Task: estimate the r2SCAN+rVV10 result for tetragonal (P42/nmc) ZrO2 with Ba on 3.12% of the cation sites and compensating vacancies on 1.56% of the O sites (clamped to the polar phase's (111) plane at +2% biaxial strain, in its own lowest orientation, one quasi-random Zr31BaO63 cell) (remark: this method missed its lab check; the tetragonal cell is distorted, and is tetragonal only on average).
Answer: energy relative to the polar Pca21 film 10.6 meV per formula unit

Task: estimate the r2SCAN+rVV10 result for Pca2₁ HfO₂ with 6.25% Ti on the cation sites (epitaxially strained to the (111) plane of the polar phase at -3% biaxial strain, in its own lowest-energy orientation, single Hf₃₀Ti₂O₆₄ SQS) (remark: not checked against measurements).
Answer: energy relative to the polar Pca21 film -1.0 meV per formula unit

Q: What does HSE06 on r2SCAN+rVV10 geometries give for Pca2₁ HfO₂ with 6.25% Ce on the cation sites (epitaxially strained to the (111) plane of the polar phase at +2% biaxial strain, in its own lowest-energy orientation, single Hf₃₀Ce₂O₆₄ SQS) (remark: not checked against measurements)?
A: The energy relative to the polar Pca21 film is 0.0 meV per formula unit.

Task: estimate the DFT-LDA result for antipolar orthorhombic (Pbca) HfO2 with Si on 6.25% of the cation sites (clamped to the polar phase's (001) plane at -1% biaxial strain, in its own lowest orientation, one quasi-random Hf30Si2O64 cell) (remark: not checked against measurements).
Answer: energy relative to the polar Pca21 film 3.8 meV per formula unit

Q: What does r2SCAN meta-GGA give for Sc-substituted polar orthorhombic Hf₀.₅Zr₀.₅O₂ with Sc on 6.25% of cation sites and 1.56% of the O sites vacant to compensate it (epitaxially strained to the (111) plane of the polar phase at -1% biaxial strain, in its own lowest-energy orientation, single Hf₁₅Zr₁₅Sc₂O₆₃ SQS) (remark: not checked against measurements)?
A: The energy relative to the polar Pca21 film is -0.6 meV per formula unit.

Q: What does DFT-LDA give for vacancy-compensated Sc-doped ZrO₂ in the antipolar Pbca structure, 6.25% Sc on cation sites, 1.56% V_O on O sites (epitaxially strained to the (111) plane of the polar phase at 0% biaxial strain, in its own lowest-energy orientation, single Zr₃₀Sc₂O₆₃ SQS) (remark: not checked against measurements)?
A: The energy relative to the polar Pca21 film is -9.6 meV per formula unit.

Task: estimate the r2SCAN meta-GGA result for Mg-substituted polar orthorhombic ZrO₂ with Mg on 3.12% of cation sites and 1.56% of the O sites vacant to compensate it (epitaxially strained to the (001) plane of the polar phase at 0% biaxial strain, in its own lowest-energy orientation, single Zr₃₁MgO₆₃ SQS) (remark: not checked against measurements).
Answer: energy relative to the polar Pca21 film 0.0 meV per formula unit

Q: What does HSE06 on r2SCAN+rVV10 geometries give for polar orthorhombic (Pca21) Hf0.5Zr0.5O2 with Ga on 6.25% of the cation sites and compensating vacancies on 1.56% of the O sites (clamped to the polar phase's (001) plane at +2% biaxial strain, in its own lowest orientation, one quasi-random Hf15Zr15Ga2O63 cell) (remark: not checked against measurements)?
A: The energy relative to the polar Pca21 film is -11.5 meV per formula unit.

Q: What does DFT-LDA give for the tetragonal (P42/nmc) phase of ZrO₂ doped with Sr on 3.12% of cation sites, with 1.56% of the O sites vacant for charge compensation (epitaxially strained to the (111) plane of the polar phase at -1% biaxial strain, in its own lowest-energy orientation, single Zr₃₁SrO₆₃ SQS) (remark: the same calculation in r2SCAN+rVV10 missed its lab check)?
A: The energy relative to the polar Pca21 film is -5.5 meV per formula unit.

Q: What does r2SCAN+rVV10 give for antipolar orthorhombic (Pbca) ZrO2 with Ti on 6.25% of the cation sites (clamped to the polar phase's (001) plane at -3% biaxial strain, in its own lowest orientation, one quasi-random Zr30Ti2O64 cell) (remark: not checked against measurements)?
A: The energy relative to the polar Pca21 film is -81.0 meV per formula unit.

Q: What does r2SCAN+rVV10 give for monoclinic (P21/c) HfO2 with Mg on 3.12% of the cation sites and compensating vacancies on 1.56% of the O sites (clamped to the polar phase's (111) plane at -3% biaxial strain, in its own lowest orientation, one quasi-random Hf31MgO63 cell) (remark: not checked against measurements; the monoclinic phase is strongly distorted)?
A: The energy relative to the polar Pca21 film is -11.4 meV per formula unit.

Task: estimate the HSE06 on r2SCAN+rVV10 geometries result for Ce:Hf₀.₅Zr₀.₅O₂ in the antipolar Pbca phase, 6.25 cation% Ce (epitaxially strained to the (111) plane of the polar phase at -3% biaxial strain, in its own lowest-energy orientation, single Hf₁₅Zr₁₅Ce₂O₆₄ SQS) (remark: not checked against measurements).
Answer: energy relative to the polar Pca21 film -8.8 meV per formula unit

Task: estimate the DFT (PBEsol) result for vacancy-compensated Al-doped Hf₀.₅Zr₀.₅O₂ in the antipolar Pbca structure, 6.25% Al on cation sites, 1.56% V_O on O sites (epitaxially strained to the (001) plane of the polar phase at 0% biaxial strain, in its own lowest-energy orientation, single Hf₁₅Zr₁₅Al₂O₆₃ SQS) (remark: not checked against measurements).
Answer: energy relative to the polar Pca21 film 1.6 meV per formula unit

Q: What does r2SCAN meta-GGA give for the tetragonal polymorph of Hf₀.₅Zr₀.₅O₂ (P42/nmc) with titanium replacing 6.25% of the host cations (epitaxially strained to the (111) plane of the polar phase at +1% biaxial strain, in its own lowest-energy orientation, single Hf₁₅Zr₁₅Ti₂O₆₄ SQS) (remark: the same calculation in r2SCAN+rVV10 missed its lab check; the tetragonal cell has distorted in this method)?
A: The energy relative to the polar Pca21 film is 31.7 meV per formula unit.

Task: estimate the DFT (PBEsol) result for vacancy-compensated Sr-doped HfO₂ (monoclinic, P21/c) with 3.12% Sr on cation sites and 1.56% vacancies on O sites (epitaxially strained to the (111) plane of the polar phase at +3% biaxial strain, in its own lowest-energy orientation, single Hf₃₁SrO₆₃ SQS) (remark: not checked against measurements).
Answer: energy relative to the polar Pca21 film -49.9 meV per formula unit

Task: estimate the DFT (PBEsol) result for tetragonal-phase HfO₂ with space group P42/nmc (in-plane lattice fixed to the polar phase's (011) plane at 0% biaxial strain, most stable orientation of this phase) (remark: the same calculation in r2SCAN+rVV10 missed its lab check).
Answer: energy relative to the polar Pca21 film 79.6 meV per formula unit

Task: estimate the DFT (PBEsol) result for non-ferroelectric orthorhombic Hf₀.₅Zr₀.₅O₂ with Pbcn symmetry (epitaxially strained to the (001) plane of the polar phase at 0% biaxial strain, in its own lowest-energy orientation, single Hf₁₆Zr₁₆O₆₄ SQS) (remark: not checked against measurements).
Answer: energy relative to the polar Pca21 film 98.8 meV per formula unit

Task: estimate the r2SCAN meta-GGA result for the tetragonal (P42/nmc) phase of HfO₂ doped with Ca on 3.12% of cation sites, with 1.56% of the O sites vacant for charge compensation (epitaxially strained to the (001) plane of the polar phase at -2% biaxial strain, in its own lowest-energy orientation, single Hf₃₁CaO₆₃ SQS) (remark: the same calculation in r2SCAN+rVV10 missed its lab check).
Answer: energy relative to the polar Pca21 film 60.7 meV per formula unit

Q: What does HSE06 on r2SCAN+rVV10 geometries give for vacancy-compensated Y-doped ZrO₂ in the antipolar Pbca structure, 6.25% Y on cation sites, 1.56% V_O on O sites (epitaxially strained to the (001) plane of the polar phase at +3% biaxial strain, in its own lowest-energy orientation, single Zr₃₀Y₂O₆₃ SQS) (remark: not checked against measurements)?
A: The energy relative to the polar Pca21 film is -8.7 meV per formula unit.

Q: What does DFT (PBEsol) give for centrosymmetric orthorhombic (Pbcn) HfO₂ with Al dopants on 6.25% of the metal sites and dopant-compensating vacancies on 1.56% of the O sites (epitaxially strained to the (001) plane of the polar phase at -2% biaxial strain, in its own lowest-energy orientation, single Hf₃₀Al₂O₆₃ SQS) (remark: not checked against measurements)?
A: The energy relative to the polar Pca21 film is 18.6 meV per formula unit.

Q: What does DFT-LDA give for tetragonal (P42/nmc) Hf0.5Zr0.5O2 with Gd on 6.25% of the cation sites and compensating vacancies on 1.56% of the O sites (clamped to the polar phase's (001) plane at -2% biaxial strain, in its own lowest orientation, one quasi-random Hf15Zr15Gd2O63 cell) (remark: the same calculation in r2SCAN+rVV10 missed its lab check)?
A: The energy relative to the polar Pca21 film is -12.1 meV per formula unit.

Q: What does DFT-LDA give for vacancy-compensated Ba-doped HfO₂ (monoclinic, P21/c) with 3.12% Ba on cation sites and 1.56% vacancies on O sites (epitaxially strained to the (111) plane of the polar phase at +3% biaxial strain, in its own lowest-energy orientation, single Hf₃₁BaO₆₃ SQS) (remark: not checked against measurements)?
A: The energy relative to the polar Pca21 film is -49.0 meV per formula unit.

Q: What does r2SCAN meta-GGA give for vacancy-compensated Gd-doped ZrO₂ (monoclinic, P21/c) with 6.25% Gd on cation sites and 1.56% vacancies on O sites (epitaxially strained to the (001) plane of the polar phase at -3% biaxial strain, in its own lowest-energy orientation, single Zr₃₀Gd₂O₆₃ SQS) (remark: not checked against measurements; the monoclinic phase is strongly distorted)?
A: The energy relative to the polar Pca21 film is -22.7 meV per formula unit.

Q: What does HSE06 on r2SCAN+rVV10 geometries give for tetragonal (P42/nmc) Hf0.5Zr0.5O2 with Y on 6.25% of the cation sites and compensating vacancies on 1.56% of the O sites (clamped to the polar phase's (001) plane at +1% biaxial strain, in its own lowest orientation, one quasi-random Hf15Zr15Y2O63 cell) (remark: the same calculation in r2SCAN+rVV10 missed its lab check; the tetragonal cell is distorted, and is tetragonal only on average)?
A: The energy relative to the polar Pca21 film is 29.9 meV per formula unit.